First-principles data

Mn3CuPo4 [P-42m] by r2SCAN => magnetisation μ0M in r2SCAN 0.19 T